{"compound": "AlTaO4", "space_group": "No. 12", "system": "N_O center (site 1 of 4), 1 in every 24 substituted", "method": "SevenNet-0 (machine-learned potential)", "substitution energy [eV]": 4.77}
{"compound": "CoNiSi4", "space_group": "P4/mmm", "system": "In substituting for Si, under -1% of biaxial strain in the (001) plane, 1 in 16", "method": "PET-OMat-S (machine-learned potential)", "substitution energy [eV]": 1.70}
{"compound": "ScBiO2Te", "space_group": "No. 107", "system": "Ge_Bi center, 1 in every 5 substituted", "method": "PET-OMat-S (machine-learned potential)", "substitution energy [eV]": 0.14}
{"compound": "C15 HfFe2", "space_group": "No. 227", "system": "Pt_Fe center, 1 in every 16 substituted", "method": "MACE-MPA-0 (machine-learned potential)", "substitution energy [eV]": -0.73}
{"compound": "Ga3As2Sb", "space_group": "P3m1", "system": "Se substituting for Sb, 1 in 4", "method": "PET-OMat-S (machine-learned potential)", "substitution energy [eV]": -0.66}
{"compound": "Cd2Mn3Te5", "space_group": "No. 8", "system": "Se_Te center (site 4 of 5), 1 in every 15 substituted", "method": "PET-OMat-S (machine-learned potential)", "remark": "not the ground state", "substitution energy [eV]": -0.41}
{"compound": "Ge3N4", "space_group": "No. 220", "system": "C_N center, 1 in every 16 substituted", "method": "r2SCAN+rVV10", "remark": "doubtful: it includes the strain energy of another functional's geometry", "substitution energy [eV]": 2.39}
{"compound": "LiRhAl2", "space_group": "No. 225", "system": "Cd_Al center, 1 in every 16 substituted", "method": "vdW-DF-cx", "remark": "doubtful: it includes the strain energy of another functional's geometry", "substitution energy [eV]": 0.84}
{"compound": "GaAlN2", "space_group": "No. 156", "system": "C_N center (site 3 of 6), 1 in every 24 substituted", "method": "r²SCAN", "substitution energy [eV]": 5.00}
{"compound": "4H-SiC", "space_group": "P63mc", "system": "P substituting for C (site 1 of 2), under -1.6% of biaxial strain in the (0001) plane, 1 in 16", "method": "r²SCAN", "remark": "doubtful: it includes the strain energy of another functional's geometry", "substitution energy [eV]": 3.76}
{"compound": "Lu2TaNbO8", "space_group": "No. 3", "system": "Br_O center (site 1 of 4), 1 in every 16 substituted", "method": "r2SCAN+rVV10", "remark": "doubtful: it includes the strain energy of another functional's geometry", "substitution energy [eV]": 6.53}
{"compound": "InGa2Al3P6", "space_group": "No. 8", "system": "Zn_Ga center (site 2 of 2), 1 in every 6 substituted", "method": "PBE+D3(BJ)", "remark": "doubtful: it includes the strain energy of another functional's geometry", "substitution energy [eV]": 0.95}
{"compound": "Mg2Zn2SiGeS8", "space_group": "No. 12", "system": "In_Zn center, 1 in every 4 substituted", "method": "r²SCAN", "substitution energy [eV]": -0.21}
{"compound": "Ge2SiN4", "space_group": "I-42d", "system": "O substituting for N, 1 in 16", "method": "GGA-PBE", "substitution energy [eV]": -0.67}
{"compound": "Cd3ZnSe4", "space_group": "P-43m", "system": "As substituting for Se, 1 in 16", "method": "PET-OMat-S (machine-learned potential)", "substitution energy [eV]": 1.62}
{"compound": "TiSi4C5", "space_group": "R3m", "system": "N substituting for C (site 2 of 5), 1 in 20", "method": "LDA", "remark": "doubtful: it includes the strain energy of another functional's geometry", "substitution energy [eV]": -1.83}
{"compound": "SnSi6C", "space_group": "No. 1", "system": "Al_Sn center, 1 in every 4 substituted", "method": "r²SCAN", "remark": "doubtful: it includes the strain energy of another functional's geometry", "substitution energy [eV]": -0.45}
{"compound": "Co3Zn2O8", "space_group": "P63mc", "system": "Mg substituting for Zn (4-fold site), 1 in 4", "method": "r²SCAN", "substitution energy [eV]": -2.50}
{"compound": "layered hexagonal AlN", "space_group": "P63/mmc", "system": "C substituting for N, 1 in 24", "method": "SevenNet-0+D3(BJ) (machine-learned potential)", "substitution energy [eV]": 3.57}
{"compound": "PtPdSi2", "space_group": "No. 26", "system": "Bi_Si center (next to 4 Pd, 2 Pt and 2 Si), 1 in every 16 substituted", "method": "MACE-MPA-0 (machine-learned potential)", "substitution energy [eV]": 1.71}
{"compound": "In2GaAlN4", "space_group": "No. 82", "system": "Ti_In center (site 2 of 2), 1 in every 8 substituted", "method": "SevenNet-0+D3(BJ) (machine-learned potential)", "substitution energy [eV]": -3.20}
{"compound": "TiZrCN", "space_group": "No. 99", "system": "B_C center (next to 5 Ti and 1 Zr), 1 in every 8 substituted", "method": "SCAN", "remark": "doubtful: it includes the strain energy of another functional's geometry", "substitution energy [eV]": 0.88}
{"compound": "W3MoSi8", "space_group": "No. 10", "system": "Mn_W center (site 1 of 2), 1 in every 6 substituted", "method": "GGA-PBE", "remark": "doubtful: it includes the strain energy of another functional's geometry", "substitution energy [eV]": 0.49}
{"compound": "wurtzite AlAs", "space_group": "P63mc", "system": "Se substituting for As, 1 in 18", "method": "GGA-PBEsol", "remark": "doubtful", "substitution energy [eV]": 0.39}